* Bi$_{2}$CsKSn$_{2}$ (space group No. 156): DFT-HSE06 calculated min. direct gap 0.28 eV, bandgap calculated with spin–orbit coupling (SOC) 0.15 eV, calculated direct gap E$_{g}$,dir with spin-orbit coupling included 0.21 eV
* Ba$_{2}$HfMnO$_{6}$ (space group No. 225): r2SCAN+U principal component of the electric field gradient at the oxygen site 7.36 ×10²¹ V/m², asymmetry parameter η of the O EFG tensor 0.00, magnitude of the O quadrupole coupling constant 4.56 MHz, highest nuclear quadrupole resonance frequency of oxygen 1.37 MHz
* La$_{6}$NOSi$_{2}$ (space group No. 225): DFT-r2SCAN average Bader charge of La 1.23 e, average Bader charge of Si -2.01 e, average Bader charge of O -1.48 e, average Bader charge of N -1.86 e
* BBi$_{3}$Zr$_{5}$ (space group No. 193): DFT-r2SCAN nearest-neighbour bond length d(Zr–B) 2.46 Å, shortest Zr–Zr bond length 2.94 Å, nearest-neighbour bond length d(Zr–Bi) 3.01 Å
* Cu$_{3}$Mg$_{2}$O$_{6}$Sb (space group No. 167): DFT-r2SCAN 2p-projected electron count per O site in the occupied bands 5.2, mean energy of the filled oxygen 2p states measured from the valence band edge -4.72 eV
* Li$_{6}$O$_{7}$V$_{2}$ (space group No. 2): r2SCAN+U CBM effective mass 5.60 m₀
* MgIn2HfO6 (space group R3): DFT-r2SCAN in-plane (ab) hole effective mass 4.4 m₀, hole eff. mass (c direction) 5.7 m₀
* As$_{12}$Fe$_{4}$Sr skutterudite: DFT-r2SCAN density of electronic states at ε$_{F}$ 0.096 per eV per atom
* FeSe$_{4}$Ta (space group No. 10): r2SCAN+rVV10 net spin moment 0.00 μB/atom
* IPbTeTl (space group No. 160): r2SCAN+rVV10 energy above the convex hull 51 meV per atom, E$_{coh}$ 2.91 eV per atom, density ρ 7.27 g/cc, formation energy per atom including spin-orbit coupling -0.473 eV per atom
* La2Pd4CuAl3 (space group P-4m2): DFT-r2SCAN imaginary dielectric function ε$_{2}$ (interband only) at 3 eV 6.7, imaginary dielectric function ε$_{2}$ (interband only) at 5 eV 5.4
* FrK4Br5 (space group Immm): r2SCAN+rVV10 energy above the convex hull 35 meV per atom, density ρ 3.38 g/cc, formation energy per atom including spin-orbit coupling -1.945 eV per atom
* In$_{6}$Pt$_{4}$Sr (space group No. 121): DFT-r2SCAN principal component of the electric field gradient at the strontium site 7.09 ×10²¹ V/m², asymmetry parameter η of the Sr EFG tensor 0.00, magnitude of the Sr quadrupole coupling constant 52.3 MHz, highest nuclear quadrupole resonance frequency of strontium 8.72 MHz
* Ni$_{6}$Rh$_{2}$W (space group No. 12): DFT-r2SCAN ħω_p 3.86 eV, r.m.s. Fermi speed 2.70 ×10⁵ m/s, resistivity–mean free path product (ρλ) 10.1 ×10⁻¹⁶ Ω m², minimum plasma frequency 3.27 eV, maximum Drude plasma frequency 4.19 eV, ρ$_{0λ}$ along the best axis 8.79 ×10⁻¹⁶ Ω m²
* RbMnBi (space group P4/nmm): r2SCAN+rVV10 cell volume per atom 32.9 A^3/atom
* Ca2Pd4Sn3Sb (space group P-4m2): DFT-r2SCAN width of the energy range where the principal components of Re ε differ in sign 0.00 eV, avg. Im ε$_{inter}$ for λ from 800 to 2500 nm 38
* AmCr$_{2}$O$_{14}$P$_{4}$ (space group No. 2): r2SCAN+U nearest-neighbour bond length d(P–O) 1.49 Å, nearest-neighbour bond length d(Cr–O) 1.95 Å, nearest-neighbour bond length d(Am–O) 2.67 Å
* MgPt$_{6}$Sb (space group No. 123): DFT-r2SCAN imaginary dielectric function ε$_{2}$ (interband only) at 0.5 eV 19, imaginary dielectric function ε$_{2}$ (interband only) at 0.75 eV 26, imaginary dielectric function ε$_{2}$ (interband only) at 1 eV 28, imaginary dielectric function ε$_{2}$ (interband only) at 1.25 eV 36, imaginary dielectric function ε$_{2}$ (interband only) at 1.5 eV 38, imaginary dielectric function ε$_{2}$ (interband only) at 2 eV 35
* C$_{20}$H$_{34}$N$_{4}$O$_{18}$U$_{2}$ (space group No. 2): r2SCAN+rVV10 E$_{f}$ -0.75 eV per atom
* Ge$_{2}$MgO$_{8}$Sr$_{3}$ (space group No. 15): DFT-r2SCAN 11 component of the elastic stiffness tensor in Voigt notation 145 GPa, 12 component of the elastic stiffness tensor in Voigt notation 78.0 GPa, 13 component of the elastic stiffness tensor in Voigt notation 37.9 GPa, 22 component of the elastic stiffness tensor in Voigt notation 191 GPa, 23 component of the elastic stiffness tensor in Voigt notation 54.1 GPa, 33 component of the elastic stiffness tensor in Voigt notation 214 GPa
* AsH$_{2}$O$_{4}$Tl (space group No. 122): DFT-r2SCAN avg. Bader vol. (Tl) 30.6 Å3, avg. Bader vol. (H) 1.2 Å3, avg. Bader vol. (As) 8.1 Å3, avg. Bader vol. (O) 17.2 Å3
* Mg2CuAg5 (space group Pbam): DFT-r2SCAN average Bader charge of Mg 1.57 e, average Bader charge of Cu -0.29 e, average Bader charge of Ag -0.57 e
* Se$_{7}$Si$_{3}$Y$_{10}$ (space group No. 12): DFT-r2SCAN E$_{f}$ -1.79 eV per atom
* BaP$_{2}$SrZn (space group No. 36): r2SCAN+rVV10 B/G ratio 1.71, speed of longitudinal sound waves 4.44 km/s, shear wave velocity 2.55 km/s, mean sound velocity v$_{m}$ 2.83 km/s, Debye temperature (Θ$_{D}$) 282 K, theoretical minimum κ$_{L}$ 0.60 W m⁻¹ K⁻¹